FeTi2O5 (space group Cmcm) by r2SCAN+U => bulk modulus 185 GPa